- tetragonal CoB2O4 in I-4, No. 82: r²SCAN net magnetic moment μ 0.0 Bohr magnetons per atom
- monoclinic Na2CdGeSe4 in Pc, No. 7: r2SCAN+rVV10 net magnetic moment μ 0.0 Bohr magnetons per atom
- orthorhombic niobium manganese iron boride Nb2Mn2FeB2 in Pmmn, No. 59: r²SCAN net magnetic moment μ 0.0 Bohr magnetons per atom
- tetragonal sodium nickel oxide Na4NiO4 in P42/nmc, No. 137: r²SCAN net magnetic moment μ 0.4 Bohr magnetons per atom